First-principles data

CeNi4Si [Cmmm]; r2SCAN meta-GGA; C44: 51.7 GPa; C55: 96.4 GPa; C66: 52.2 GPa
rhombohedral Al3 Cr1 Hf2 [R-3m]; r2SCAN meta-GGA; C11: 244 GPa; C12: 53.8 GPa; C13: 65.4 GPa; C33: 254 GPa; C44: 106 GPa; C14: -0.6 GPa
monoclinic Bi2 F8 Mn1 [C2/m]; r²SCAN+U; C44: 44.1 GPa; C55: 33.3 GPa; C66: 34.8 GPa; C15: -15.2 GPa; C25: 15.0 GPa; C35: -1.2 GPa
Ti3ZnC2 [P63/mmc]; r2SCAN meta-GGA; C11: 355 GPa; C12: 90.6 GPa; C13: 65.1 GPa; C33: 264 GPa; C44: 72.7 GPa
yavapaiite-type BaGe(PO4)2 [C2/m]; r2SCAN meta-GGA; C44: 50.2 GPa; C55: 45.1 GPa; C66: 60.2 GPa; C15: -23.3 GPa; C25: -10.7 GPa; C35: -14.5 GPa
triclinic F4 O2 Rh1 [P-1]; r²SCAN+rVV10; C24: 0.4 GPa; C25: -1.1 GPa; C26: 0.5 GPa; C34: 0.5 GPa; C35: -2.2 GPa; C36: -1.0 GPa
monoclinic Eu1 O4 Sb1 [P2$_{1}$/c]; r2SCAN meta-GGA; C46: -4.2 GPa
CaAlAsO [P63mc]; r2SCAN meta-GGA; C11: 148 GPa; C12: 48.4 GPa; C13: 40.9 GPa; C33: 116 GPa; C44: 43.7 GPa